Computed values

Bi3Ni4Sb (P-3m1) (P-3m1 atomic arrangement with 50% mixed pairs) was studied in r²SCAN, where its electronic density of states near the Fermi level (within about 0.4 eV) equals 0.572 states/eV per atom.
ThTc2Si2 (I4/mmm) (+1.6% biaxial strain in the (001) plane) was studied in r²SCAN, where its lowest zone-center optical phonon frequency (negative if imaginary) equals 74.76 cm⁻¹.
Y2O2Te (I4/mmm) was studied in HSE06@PBE, where its calculated minimum direct band gap equals 3.131 eV.
SnGe (P63mc) was studied in rev-vdW-DF2, where its second-order elastic constant C44 equals 22.16 GPa, its Poisson's ratio (Hill) equals 0.242, its H_V (empirical estimate) equals 4.132 GPa, its isotropic aggregate V_P equals 3.909 km/s, its v_t (polycrystal) equals 2.282 km/s and its Debye characteristic temperature from elastic data equals 241.9 K.
Mo6InS8 (R-3) (-0.75% biaxial strain in the (0001) plane) was studied in PBEsol, where its lattice constant a equals 9.138 angstrom, its unit-cell edge length c equals 11.09 angstrom, its crystal density equals 5.885 g/cc, its mean nearest-neighbour distance equals 2.404 angstrom, its minimum first-shell distance around In equals 2.621 angstrom and its maximum first-shell bond length around indium equals 2.621 angstrom. In the lab, unstrained Mo6InS8 (rhombohedral, R-3) shows a = 9.46, c = 10.68 Å (hexagonal axes).
A two-dimensional crystal of MoWO6 (strained -1.5% along both in-plane axes) was studied in HSE03, where its calculated minimum direct band gap equals 2.814 eV.
Within PBE, SnTi2PbO6 (P4/mmm) (at 1.5 GPa) is found to have a V/N of 12.3 A^3/atom.
Within HSE06@PBE, TaYO4 (C2/m) is found to have a calculated band-gap energy of 5.60 eV. Experiment gives TaYO4 (phase not stated) an optical gap of 5.0 eV (luminescence excitation spectrum).